DFT results

Formula, Space group, System, Method, Remark, Theoretical electronic band gap [eV]
KLiCrO4, "I222, No. 23", -, r2SCAN meta-GGA, -, 3.32
Rb2PdSb2, Cmcm, -, HSE06 with spin-orbit coupling, -, 1.25
Hg3(BO3)2, R-3c, -, r²SCAN+rVV10, -, 2.93
K3LuBr6, "R-3c, No. 167", -, HSE06 hybrid DFT, -, 5.83
RbLiLu2S4, R-3m, -, DD-r²SCANH with spin-orbit coupling, -, 3.70
VO, "Pmmn, No. 59", -, r²SCAN+U, -, 2.28
CaZrSiO5, "P-1, No. 2", -, r2SCAN meta-GGA, -, 5.08
Ca2AsN3, "C2/m, No. 12", -, HSE06 hybrid DFT, -, 1.62
CsBaBr3, "Pnma, No. 62", no spin, DFT (PBE), -, 4.37
tetragonal LaOCl, P4/nmm, -, r2SCAN meta-GGA, -, 4.57
LiNiMn2F7, "P-1, No. 2", -, HSE06 hybrid DFT, -, 4.74
CsCa(OH)3, "P1, No. 1", -, HSE06 hybrid DFT, -, 6.13
Y2GaGe2, P4/mbm, -, r2SCAN meta-GGA, -, 0.00
HoRh2H2, "P6/mmm, No. 191", -, r2SCAN meta-GGA, 4f levels left out, 0.00
La3SbO3F3, "R-3m, No. 166", -, HSE06 hybrid DFT, -, 1.91
CuIn2AsTe2, I-4m2, -, HSE06 hybrid DFT, -, 0.60